formula; symmetry; measured; theory; result
La₂Pd₆GaSi; Pmmn; -; r²SCAN; "width of hyperbolic range 0.00 eV; mean interband ε2 from 800 to 2500 nm 38"
Cs₃Ag₂PdBr₉; P-3m1; -; r2SCAN+rVV10; "wavelength (dip in reflectance) 400 nm; reflectance (dip in reflectance) 2 %"
La₁₀In₃As₃; P-62m; -; r²SCAN; volume 31.8 Å³/atom
Ag3WO3F3; R3; -; HSE; "calculated least direct gap 3.64 eV; calculated band gap with spin-orbit coupling 3.13 eV; calculated least direct gap with spin-orbit coupling 3.54 eV"
vacancy-ordered double perovskite rubidium hexabromotitanate(IV); -; -; r2SCAN+rVV10 shifted to the HSE06 gap; "refractive index at long wavelengths 2.04; electronic permittivity 4.17; refractive index at 589 nm 2.22; onset of direct absorption at 1 per μm 2.75 eV; calculated onset above band gap 0.14 eV; onset of direct absorption at 10 per μm 2.98 eV"
Ag12Ga6Sn; R-3; -; r²SCAN; "states at the Fermi level per eV per atom of its element (Ag 4d) 0.054; states at the Fermi level per eV per atom of its element (Ga 4s) 0.10; states at the Fermi level per eV per atom of its element (Ga 4p) 0.38; states at the Fermi level per eV per atom of its element (Sn 5s) 0.11; states at the Fermi level per eV per atom of its element (Sn 5p) 0.49"
Pd₈In₂Se; Immm; -; r²SCAN; "mean Bader charge (Pd) -0.19 e; mean Bader charge (In) 0.82 e; mean Bader charge (Se) -0.12 e"
lead(II) oxide; P6₃mc; PbO (phase not stated): refractive index 2.51 (at 590 nm), size of the birefringence 0.13; r2SCAN+rVV10 shifted to the HSE06 gap; "refractive index at long wavelengths 2.37; electronic permittivity 5.59; refractive index at 589 nm 2.52; birefringence at long wavelengths 0.003; birefringence at 589 nm 0.002; onset of direct absorption at 1 per μm 2.96 eV"